Calculations on the (111) face of OsZn15Sn16As24N8 in P1 with r2SCAN meta-GGA yield a surface formation energy of 0.67 J/m^2.